ordered W$_{0.25}$Mo$_{0.75}$Te$_2$ (Imm2), (001) biaxial strain, ε$_∥$ = -3.6%, ε$_⊥$ = 0 by optB88-vdW → average electron effective mass 0.44 m₀
CdMg$_2$ZnO$_4$ (Pm), +1.12% shear, axes [010] and [001] by DFT-PBEsol → average electron effective mass 0.24 m₀
ZnV$_2$O$_6$ (C2), (001) biaxial strain, ε$_∥$ = +2.25%, ε$_⊥$ = 0 by DFT (r2SCAN) (remark: doubtful: the k-points may have missed a band edge, or a crossing of bands) → average electron effective mass 4.03 m₀
gamma-GaSe (R3m), +2% biaxial strain in the (0001) plane by DFT (r2SCAN) → average electron effective mass 0.13 m₀ [experimental value: unstrained GaSe (phase not stated): electron mass 0.17 m_e (in the basal plane, direct-gap conduction band minimum)]
ordered Hf$_{0.75}$Zr$_{0.25}$O$_2$ (I$\bar{4}$2m), +2% [001] uniaxial strain, lateral dimensions fixed by DFT-PBEsol → average electron effective mass 0.86 m₀
CaAl2HfO6 (Imm2), at 4 GPa by DFT-PBE → average electron effective mass 1.12 m₀
4H-SiC, (0001) in-plane biaxial strain of +3% by PBEsol+D3 → average electron effective mass 0.33 m₀ [experimental value: unstrained SiC (4H, P63mc): electron mass 0.36 m_e (300 K)]
Sr$_3$SnZr$_2$O$_9$ (Cmmm), pressurized to 12 GPa by vdW-DF-C09 → average electron effective mass 0.79 m₀
SnSi$_2$O$_6$ (C2), (100) in-plane biaxial strain of -1.2% by DFT-PBEsol → average electron effective mass 0.56 m₀
Na$_2$TaAsO$_6$ (R$\bar{3}$) by DFT-PBE → average electron effective mass 0.44 m₀
Pb$_3$S$_2$Se (P31m) by DFT-PBE → average electron effective mass 0.27 m₀
ordered Hf$_{0.5}$Zr$_{0.5}$O$_2$ (P$\bar{4}$m2), +2% [110] uniaxial strain by SCAN → average electron effective mass 0.87 m₀
cubic SrZrO$_3$, (111) in-plane biaxial strain of +2% by DFT-PBE → average electron effective mass 0.51 m₀
HgZn$_5$Se$_6$ (Pm) by DFT (r2SCAN) → average electron effective mass 0.10 m₀
RbAgO (I4/mmm), (001) biaxial strain, ε$_∥$ = -1.5%, ε$_⊥$ = 0 by DFT-PBEsol → average electron effective mass 0.48 m₀
half-Heusler HfNiSi by WC → average electron effective mass 0.62 m₀
ordered Mg$_{0.125}$Zn$_{0.875}$O (Pm), +1.6% [010] uniaxial strain by r2SCAN+D3(BJ) → average electron effective mass 0.21 m₀
Al$_2$O$_3$ (Pnnm), pressurized to 8 GPa by DFT-PBEsol → average electron effective mass 0.39 m₀
ordered KCl$_{0.5}$Br$_{0.5}$ (P4/mmm) by RPBE → average electron effective mass 0.45 m₀
KO$_3$Cl (Pnma), +2.25% shear, axes [001] and [100] by GLLB-SC (remark: doubtful) → average electron effective mass 3.28 m₀
W$_2$MoO$_9$ (Cmmm), (001) in-plane biaxial strain of -2.25% by DFT (r2SCAN) (remark: doubtful) → average electron effective mass 0.26 m₀
ordered InSe$_{0.5}$S$_{0.5}$ (P$\bar{6}$m2) by r2SCAN+rVV10 → average electron effective mass 0.15 m₀
ordered Sc$_{0.75}$In$_{0.25}$N (C2/m) by DFT-PBEsol → average electron effective mass 0.48 m₀
ScSbSe$_2$Te (R3m) by DFT (LDA) → average electron effective mass 0.49 m₀
Li$_3$BiO$_4$ (Pmn2$_1$) by DFT-PBEsol → average electron effective mass 0.49 m₀
Zn$_2$SnGeO$_6$ (R3) by revPBE → average electron effective mass 0.20 m₀
TlGeI$_3$ (P2$_1$/m) by DFT-PBEsol → average electron effective mass 0.38 m₀
ordered In$_{0.75}$Al$_{0.25}$N (Cm), (001) in-plane biaxial strain of -0.75% by TPSS (remark: doubtful: the gap is so narrow that the bands may be inverted) → average electron effective mass 0.05 m₀
FeOCl-type ZrNCl by rVV10 (remark: doubtful) → average electron effective mass 0.54 m₀
CdZn3S4 (P3m1), +2.4% uniaxial strain along [1-100], other dimensions held by DFT-PBEsol → average electron effective mass 0.15 m₀
lanarkite (Pb$_2$SO$_5$) by DFT-PBE → average electron effective mass 0.59 m₀
Pb$_2$SbTaO$_6$ (Amm2) by AM05 → average electron effective mass 0.52 m₀